Simulation summary

transition-state theory on r2SCAN+rVV10 gives the reaction Ru(tmm)(CO)3 → Ru(CO)3* + tmm* (Ru(tmm)(CO)3 = tricarbonyl(trimethylenemethane)ruthenium) at a full inhibitor layer of pyridine (bound by pyridine → C5H4N* + H*; 3.8 per nm²), less one molecule per cell, on bare C54 TiSi₂(001) surface (1.57 nm² supercell, gas pressure 10 Pa) (remark: not checked against measurements; an upper limit; from a constrained structure, not a true saddle; the final products' energy is unknown; the inhibitors move aside, over an unknown barrier; the slab has a lower form; the true top may be higher; with estimated vibrations) a log10 of the net rate per site in s⁻¹ at 150 °C, ignoring competing reactions of -18.6, a log10 of the net rate per site in s⁻¹ at 250 °C, ignoring competing reactions of -15.5 and a log10 of the net rate per site in s⁻¹ at 350 °C, ignoring competing reactions of -13.3.
transition-state theory on optB88-vdW//r2SCAN+rVV10 predicts that the reaction [C5H4N]* + Hf(OtBu)4 → OtBu* + [C5H4N]Hf(OtBu)3* (Hf(OtBu)4 = tetrakis(tert-butoxo)hafnium) at a full inhibitor layer of pyridine (bound by pyridine → C5H4N* + ½ H2; 4.7 per nm²) on clean (111) surface of copper (1.48 nm² supercell, gas pressure 10 Pa) (remark: not checked against measurements; a surface atom is drawn up, over an unknown barrier; from a constrained structure, not a true saddle; the final products' energy is unknown; with estimated vibrations) has a log10 of the net rate per site in s⁻¹ at 150 °C, ignoring competing reactions of -44.0, a log10 of the net rate per site in s⁻¹ at 250 °C, ignoring competing reactions of -36.4 and a log10 of the net rate per site in s⁻¹ at 350 °C, ignoring competing reactions of -31.3.
transition-state theory on rev-vdW-DF2//r2SCAN+rVV10 predicts that the reaction OH* + BuSH → SBu* + H2O (BuSH = butanethiol) on native oxide of Co metal (wurtzite CoO(0001) model, 5.7 bridging OH groups per nm²) (1.40 nm² supercell, gas pressure 10 Pa) (remark: this method missed its lab check on sticking probabilities; includes a rearrangement of the surface; this method nearly closes the oxide's gap) has a log10 of the net rate per site in s⁻¹ at 150 °C, ignoring competing reactions of 4.4, a log10 of the net rate per site in s⁻¹ at 250 °C, ignoring competing reactions of 4.4, a log10 of the net rate per site in s⁻¹ at 350 °C, ignoring competing reactions of 4.3 and a log10 of the net rate per site in s⁻¹ at 450 °C, ignoring competing reactions of 4.3.
transition-state theory on HSE06-D3(BJ)//r2SCAN+rVV10 predicts that the reaction O-H* + Mo(PhEt)2 → O-Mo(PhEt)(PhEt·H)* (Mo(PhEt)2 = bis(ethylbenzene)molybdenum) at a full inhibitor layer of aniline (bound by aniline + OH* → C6H6N* + H2O; 4.5 per nm²) on amorphous Al₂O₃ with 7.2 OH/nm² (1.11 nm² supercell, gas pressure 10 Pa) (remark: not checked against measurements; a structure isn't fully relaxed; a surface atom is drawn up, over an unknown barrier; crowded by its periodic images; from a constrained structure, not a true saddle; one patch of a glass that a learned potential made; the final products' energy is unknown; the slab has a lower form; with estimated vibrations) has a log10 of the net rate per site in s⁻¹ at 150 °C, ignoring competing reactions of -109.8, a log10 of the net rate per site in s⁻¹ at 250 °C, ignoring competing reactions of -89.3 and a log10 of the net rate per site in s⁻¹ at 350 °C, ignoring competing reactions of -75.3.
transition-state theory on optB88-vdW//r2SCAN+rVV10 predicts that the reaction O-H* + Hf(NEtMe)4 → O-Hf(NEtMe)3* + HNEtMe (Hf(NEtMe)4 = tetrakis(ethylmethylamido)hafnium) on amorphous Ta₂O₅ with 4.7 OH/nm² (1.27 nm² supercell, gas pressure 10 Pa) (remark: r2SCAN+rVV10 missed its lab check on sticking probabilities; an upper limit; crowded by its periodic images; no saddle was found; one patch of a glass that a learned potential made; the slab has a lower form) has a log10 of the net rate per site in s⁻¹ at 150 °C, ignoring competing reactions of 4.1, a log10 of the net rate per site in s⁻¹ at 250 °C, ignoring competing reactions of 4.1, a log10 of the net rate per site in s⁻¹ at 350 °C, ignoring competing reactions of 4.0 and a log10 of the net rate per site in s⁻¹ at 450 °C, ignoring competing reactions of 4.0.
transition-state theory on optB88-vdW//r2SCAN+rVV10 gives the reaction MoCl5 → MoCl4* + Cl* at a full inhibitor layer of pentanenitrile (bound by BuCN → C5H8N* + ½ H2; 2.7 per nm²), less one molecule per cell, on clean (110) surface of tungsten (1.48 nm² supercell, gas pressure 10 Pa) (remark: not checked against measurements; from a constrained structure, not a true saddle; its electronic state is in doubt; other bonds change too; with estimated vibrations) a log10 of the net rate per site in s⁻¹ at 250 °C, ignoring competing reactions of 4.1, a log10 of the net rate per site in s⁻¹ at 400 °C, ignoring competing reactions of 4.1 and a log10 of the net rate per site in s⁻¹ at 550 °C, ignoring competing reactions of 4.0.
transition-state theory on r2SCAN+rVV10 gives the reaction N-H* + WF6 → N-WF5* + HF at a full inhibitor layer of acetic acid (bound by AcOH + NH2* → C2H3O2* + NH3; 4.3 per nm²) on amorphous Si3N4 with 4.3 NH2 and 4.3 NH per nm² (1.16 nm² cell, gas at 10 Pa) (remark: not checked against measurements; its edge-sharing tetrahedra may be unusually reactive; one patch of a glass that a learned potential made; the slab has a lower form; with estimated vibrations) a log10 of the net rate per site in s⁻¹ at 250 °C, ignoring competing reactions of -6.2, a log10 of the net rate per site in s⁻¹ at 400 °C, ignoring competing reactions of -4.9 and a log10 of the net rate per site in s⁻¹ at 550 °C, ignoring competing reactions of -4.0.
transition-state theory on optB88-vdW//r2SCAN+rVV10 gives the reaction MoO2Cl2 → MoO2Cl* + Cl* at a full inhibitor layer of bis(dimethylamino)dimethylsilane (bound by SiMe2(NMe2)2 → SiC4H12N* + C2H6N*; 1.1 per nm²), less one molecule per cell, on clean (100)-oriented TiN surface (1.78 nm² supercell, gas pressure 10 Pa) (remark: not checked against measurements; its electronic state is in doubt; the product can fall back, so it assumes a further step that takes 1 s; with estimated vibrations) a log10 of the net rate per site in s⁻¹ at 250 °C, ignoring competing reactions of -4.9, a log10 of the net rate per site in s⁻¹ at 400 °C, ignoring competing reactions of -3.6 and a log10 of the net rate per site in s⁻¹ at 550 °C, ignoring competing reactions of -2.7.
transition-state theory on optB88-vdW//r2SCAN+rVV10 predicts that the reaction RuCp2 → C10H9Ru* + H* (by C-H scission; RuCp2 = bis(cyclopentadienyl)ruthenium) at a full inhibitor layer of ethanol (bound by EtOH → C2H5O* + ½ H2; 5.7 per nm²) on clean (0001) surface of ruthenium (1.57 nm² supercell, gas pressure 10 Pa) (remark: not checked against measurements; an unconfirmed saddle; assumes that the H is carried off; the inhibitors move aside, over an unknown barrier; with estimated vibrations) has a log10 of the net rate per site in s⁻¹ at 150 °C, ignoring competing reactions of -8.6, a log10 of the net rate per site in s⁻¹ at 250 °C, ignoring competing reactions of -7.0 and a log10 of the net rate per site in s⁻¹ at 350 °C, ignoring competing reactions of -5.9.
transition-state theory on ωB97M-V//r2SCAN+rVV10 gives the reaction RuO4 → RuO4 (which only trades O with the surface, and is left with no bond to it) on amorphous SiO₂ slab terminated by 4.1 F per nm² (1.45 nm² supercell, gas pressure 10 Pa) (remark: r2SCAN+rVV10 missed its lab check on sticking probabilities; a product has no bond to the surface, and might desorb; its electronic state is in doubt; one patch of a glass that a learned potential made; other bonds change too; the slab has a lower form; with estimated vibrations) a log10 of the net rate per site in s⁻¹ at 150 °C, ignoring competing reactions of -24.3, a log10 of the net rate per site in s⁻¹ at 250 °C, ignoring competing reactions of -19.6, a log10 of the net rate per site in s⁻¹ at 350 °C, ignoring competing reactions of -16.5 and a log10 of the net rate per site in s⁻¹ at 450 °C, ignoring competing reactions of -14.1.
transition-state theory on HSE06-D3(BJ)//r2SCAN+rVV10 gives the reaction O-H* + SiMe2(NMe2)2 → O-SiMe2(NMe2)* + HNMe2 (SiMe2(NMe2)2 = bis(dimethylamino)dimethylsilane) on Cu2O(100) with 5.6 bridging OH per nm² (a model of copper's native oxide) (1.43 nm² cell, gas at 10 Pa) (remark: r2SCAN+rVV10 missed its lab check on sticking probabilities) a log10 of the net rate per site in s⁻¹ at 150 °C, ignoring competing reactions of -3.2, a log10 of the net rate per site in s⁻¹ at 250 °C, ignoring competing reactions of -3.1, a log10 of the net rate per site in s⁻¹ at 350 °C, ignoring competing reactions of -3.1 and a log10 of the net rate per site in s⁻¹ at 450 °C, ignoring competing reactions of -3.1.
transition-state theory on optB88-vdW//r2SCAN+rVV10 predicts that the reaction IMe → C5H7N2* + H* (by C-H scission; IMe = 1,3-dimethylimidazol-2-ylidene) on clean (110) surface of molybdenum (1.12 nm² supercell, gas pressure 10 Pa) (remark: r2SCAN+rVV10 missed its lab check on sticking probabilities; assumes that the H is carried off) has a log10 of the net rate per site in s⁻¹ at 150 °C, ignoring competing reactions of 2.7, a log10 of the net rate per site in s⁻¹ at 250 °C, ignoring competing reactions of 4.2, a log10 of the net rate per site in s⁻¹ at 350 °C, ignoring competing reactions of 4.3 and a log10 of the net rate per site in s⁻¹ at 450 °C, ignoring competing reactions of 4.3.